DFT results

compound	theory	Zn-H distance (new bond, first product) [angstrom]	Mayer bond order between the newly bonded Zn and H atoms in the first product	Hirshfeld charge of Zn in the first product [e]	d(Si–C) of the new bond in the second product [angstrom]	Mayer bond order of the new Si-C bond in the second product	Hirshfeld charge of the silicon atom in the second product [e]
ZnH(C2H5) + SiH4 → ZnH2 + SiH3CH2CH3 (gas-phase ligand exchange)	ωB97X-D3(BJ)	1.54	0.96	0.35	1.87	1.06	0.30